With r2SCAN+rVV10, we obtain for a single Co adatom on the Cu(100) surface alloy with 25 at.% Sn in the outermost layer (remark: the adatom is metastable, as it's lower once it enters or rearranges the surface; the added element's arrangement is assumed) a shortest distance to an Cu atom at the most stable adsorption site of 2.38 Å, a Δz from the clean surface's topmost atom, at the most stable binding site of 1.17 Å, an atoms-in-molecules (AIM) charge at the lowest-energy site of 0.16 e and an adatom local spin magnetic moment, magnitude, by Hirshfeld analysis at the energetically most favourable site of 2.05 μB.